Task: estimate the r2SCAN result for O_i defect in amorphous In-Ga-Zn oxide, cation ratio In:Ga:Zn = 5:1:3 (at a site where it rests at charge 0 as a peroxide ion, with O bonded to Ga at 1.92 Å, In at 2.46 Å, In at 2.61 Å, and O bonded to Zn at 2.11 Å, In at 2.15 Å) (remark: a learned potential made the glass; not checked against measurements, and a related check on crystals missed; one site in one model).
Answer: transition level (0/-2) above Ev 0.31 eV

Task: estimate the dielectric-dependent range-separated hybrid r²SCAN result for Hf_W in free-standing monolayer 2H-WS2 (remark: depends on the cell's size; such values missed their lab check).
Answer: donor level (+1/0) above Ev 0.23 eV, donor level (+1/0) below Ec 2.70 eV and absolute (+1/0) transition level (vacuum level = 0) -6.20 eV